Simulation summary

- Cl-adsorbed PtSi(011) (Si termination, axis order b < a < c), supercell area of 1.58 nm²: rev-vdW-DF2 work function at a coverage of 7.6 per nm² 5.50 eV, average Bader charge per adsorbate at a coverage of 7.6 nm⁻² -0.67 e
- initially bare Cu(110), after adsorbing 11.2 Cl per nm², 0.72 nm² cell: rev-vdW-DF2//r²SCAN+rVV10 (remark: a rebuilt layer, which a real surface needn't reach; r2SCAN+rVV10 missed its lab check on level shifts) surface work function 6.11 eV, ΔΦ relative to the unmodified surface 1.38 eV
- Cl-covered Ir(111) at a coverage of 5.2 Cl atoms/nm², starting from the clean surface, 0.76 nm² supercell: rev-vdW-DF2//r²SCAN+rVV10 (remark: r2SCAN+rVV10 missed its lab check on level shifts) surface work function 4.98 eV, ΔΦ relative to the unmodified surface -0.78 eV
- molybdenum (Mo) (Im-3m), unsupported 0.67-nm-thick nanosheet with (110) faces, made, 3 atomic layers thick, top surface covered by an ordered fluorine overlayer at 7.1 atoms nm⁻²: r2SCAN (remark: this method missed its lab check on elements' work functions) work function Φ averaged over both faces 4.99 eV
- an adlayer of SiCl on Si-terminated Mo5Si3(110), 1.01 nm² cell: rev-vdW-DF2 (remark: at best metastable in rev-vdW-DF2) work function at a coverage of 9.9 per nm² 5.40 eV, average Bader charge per adsorbate at a coverage of 9.9 nm⁻² -0.03 e
- adsorption layer of CH on the (10-11) facet of epsilon-phase TaN with nitrogen termination, supercell area of 1.12 nm²: rev-vdW-DF2 work function at a coverage of 0.9 per nm² 4.27 eV, average Bader charge per adsorbate at a coverage of 0.9 nm⁻² -1.19 e, work function at a coverage of 3.6 per nm² 4.28 eV, average Bader charge per adsorbate at a coverage of 3.6 nm⁻² -1.18 e, work function at a coverage of 4.5 per nm² 4.30 eV, average Bader charge per adsorbate at a coverage of 4.5 nm⁻² -0.96 e
- WSi2 (I4/mmm), free-standing 0.77 nm diameter [001] nanowire, 27 atoms per repeat, as W9Si18: r2SCAN (remark: this method missed its lab check on elements' work functions; magnetic here, unlike the bulk, perhaps spuriously; not relaxed again in its lowest spin state) WF 4.61 eV
- pseudomorphic Nb overlayer on clean ZrN(100), θ = 3 ML: r²SCAN+rVV10 workfunction 3.70 eV, shortest bond from the contact layer to a substrate N atom 2.21 Å, average Bader charge of the first-layer atoms 0.17 e, size of the outermost atomic layer's Hirshfeld spin moment, per atom 0.00 Bohr magnetons, top-layer d-band center, ε_d − E_F 0.64 eV
- an adlayer of CH3 on Si-terminated MnP-type RhSi(011) (axes b < a < c), 1.58 nm² cell: rev-vdW-DF2 work function at a coverage of 8.8 per nm² 4.28 eV, average Bader charge per adsorbate at a coverage of 8.8 nm⁻² -0.45 e, work function at a coverage of 10.1 per nm² 4.14 eV, average Bader charge per adsorbate at a coverage of 10.1 nm⁻² -0.43 e
- layer of adsorbed (CH3)3CN on β-Mo2N(001) with mixed Mo/N termination, supercell area of 1.62 nm²: rev-vdW-DF2 (remark: a forced packing, past saturation) work function at a coverage of 4.3 per nm² 2.96 eV, average Bader charge per adsorbate at a coverage of 4.3 nm⁻² -0.73 e
- ruthenium aluminide (RuAl) (Pm-3m), unsupported 0.75-nm-thick nanosheet with (100) faces, made, 5 atomic planes, Al termination on each side, ordered O adsorption on the top surface at 5.6 atoms nm⁻²: RPBE on rescaled r²SCAN geometries (remark: this method missed its lab check on elements' work functions) work function Φ averaged over both faces 3.81 eV
- gold (Au) (Fm-3m), unsupported 0.95-nm-thick nanosheet with (111) faces, made, 4-layer slab: PBEsol on rescaled r²SCAN geometries (remark: this method missed its lab check on elements' work functions) WF 5.30 eV
- Ru (0001), bare, full inhibitor layer of acetone (bound by acetone → C3H5O* + ½ H2), A = 1.57 nm², θ = 4.4 molecules nm⁻²: r²SCAN+rVV10 work function (WF) 3.14 eV
- layer of CH3O adsorbed on the silicon-terminated (210) face of TiSi (indexed with b < c < a), supercell area of 0.97 nm²: rev-vdW-DF2 (remark: the surface itself rearranges; at best metastable in rev-vdW-DF2) work function at a coverage of 12.3 per nm² 2.17 eV, average Bader charge per adsorbate at a coverage of 12.3 nm⁻² -0.81 e
- an adlayer of CN on Si-terminated hexagonal MoSi2(10-11), 1.07 nm² cell: rev-vdW-DF2 (remark: the surface itself rearranges; at best metastable in rev-vdW-DF2; may be far too high, as forms that rebuild the surface were set aside) work function at a coverage of 13.1 per nm² 8.09 eV, average Bader charge per adsorbate at a coverage of 13.1 nm⁻² -1.25 e, work function at a coverage of 15.0 per nm² 8.87 eV, average Bader charge per adsorbate at a coverage of 15.0 nm⁻² -1.09 e
- pseudomorphic rhodium on zinc (0001), 1 monolayer: r²SCAN+rVV10 workfunction 5.28 eV, shortest bond from the contact layer to a substrate Zn atom 2.56 Å, average Bader charge of the first-layer atoms -0.22 e, size of the outermost atomic layer's Hirshfeld spin moment, per atom 0.00 Bohr magnetons, top-layer d-band center, ε_d − E_F -1.85 eV
- tungsten carbide (WC) (P-6m2), isolated [10-10] wire in vacuum, 0.65 nm in diameter,, W8C8 per period, 16 atoms in total: r2SCAN (remark: this method missed its lab check on elements' work functions; magnetic here, unlike the bulk, perhaps spuriously; counted from a Fermi level inside its gap) WF 4.38 eV
- pseudomorphic Ni overlayer on clean TaC(100), θ = 2 ML: r²SCAN+rVV10 workfunction 4.59 eV, shortest bond from the contact layer to a substrate C atom 1.88 Å, average Bader charge of the first-layer atoms -0.01 e, size of the outermost atomic layer's Hirshfeld spin moment, per atom 0.90 Bohr magnetons, top-layer d-band center, ε_d − E_F -1.64 eV
- TiN(100) + 16.8 H/nm² (adsorbed on the bare surface), 0.71 nm² supercell: rev-vdW-DF2//r²SCAN+rVV10 (remark: a rebuilt layer, which a real surface needn't reach) surface work function 3.73 eV, ΔΦ relative to the unmodified surface 0.54 eV
- rearranged form of bare C54-TiSi2(001), after adsorbing 15.3 H per nm², 1.57 nm² supercell: r²SCAN+rVV10 (remark: a rebuilt layer, which a real surface needn't reach) surface work function 4.21 eV, ΔΦ relative to the unmodified surface -0.30 eV
- rhodium aluminide (RhAl) (Pm-3m), isolated [110] wire in vacuum, 1.2 nm in diameter,, Al18Rh18 per period, 36 atoms in total: r2SCAN (remark: this method missed its lab check on elements' work functions) WF 4.23 eV
- one Ni atom on free-standing pristine monolayer 1T-TiS2, where it lands, in a periodic sheet of 48 atoms: r²SCAN+rVV10 WF, atom side 5.72 eV
- H-covered Al(110) at a coverage of 8.9 H atoms/nm², starting from the clean surface, 0.90 nm² supercell: r²SCAN+rVV10 (remark: a rebuilt layer, which a real surface needn't reach; this method missed its lab check on level shifts) surface work function 4.72 eV, ΔΦ relative to the unmodified surface 0.54 eV
- disordered RuO2 layer on Ru(0001), with 3.8 OH per nm² (a model of ruthenium's native oxide), full inhibitor layer of butanethiol (bound by BuSH + OH* → C4H9S* + H2O), A = 1.57 nm², θ = 3.8 molecules nm⁻²: r²SCAN+rVV10 (remark: its electronic state is in doubt; one patch of a glass that a learned potential made; sensitive to the site) work function (WF) 4.12 eV